Computed values

Calculations on CaCdV2O7 (C2, no. 5) with LDA yield a formation energy of -2.6 eV per atom.
With PET-OMAD-S (machine-learned potential), we obtain for PdCu4 (I4/m, no. 87) a formation energy of -0.1 eV per atom.